DFT results

Na2PtAs2 [Cmcm]
functional: r2SCAN+rVV10
volume per atom: 21 Å³/atom

VOsIrZn [P4/nmm]
functional: r²SCAN
volume per atom: 14 Å³/atom

Li₃GeBO₅ [Pna2₁]
functional: r²SCAN
volume per atom: 9 Å³/atom

Li₂CuZn [Fm3̄m]
functional: r²SCAN
volume per atom: 13 Å³/atom

ZnBeS2 [P41212]
functional: r2SCAN+rVV10
volume per atom: 17 Å³/atom

Ga₂BAs₃ [Cc]
functional: r²SCAN
volume per atom: 19 Å³/atom

Na₆BiS₂ [P3̄m1]
functional: r2SCAN+rVV10
volume per atom: 26 Å³/atom

Rb₁₃K₄CuC₁₈O₁₈N₁₈ [C2]
functional: r²SCAN
volume per atom: 16 Å³/atom

Zn₂Sn₂AsP₃ [C2]
functional: HSE06
volume per atom: 23 Å³/atom

Rb5CuPu6Cl36 [R3]
functional: r2SCAN+U
volume per atom: 34 Å³/atom

MgRu₃Si₄ [P1̄]
functional: r2SCAN+rVV10
volume per atom: 14 Å³/atom

Fe2Al [P-3m1]
functional: r²SCAN
volume per atom: 12 Å³/atom

Mg₅In₄Ga₄Se₁₇ [I4̄]
functional: r2SCAN+rVV10
volume per atom: 26 Å³/atom

CuSbAs₂ [I4̄2d]
functional: r2SCAN+rVV10
volume per atom: 24 Å³/atom

MoSn₃ [P4₂/mnm]
functional: PBEsol
volume per atom: 24 Å³/atom

VSbO₅ [Pnma]
functional: r2SCAN+U+rVV10
volume per atom: 14 Å³/atom